Br4 K1 Pd1 Rb1 [Pmmm], shear strain of +1.12% between the [001] and [100] directions by r2SCANh -> theoretical smallest valence-to-conduction band gap at the same k-point 2.320 eV
CaMgS2 [R-3m] by HSE06 hybrid DFT -> theoretical smallest valence-to-conduction band gap at the same k-point 4.681 eV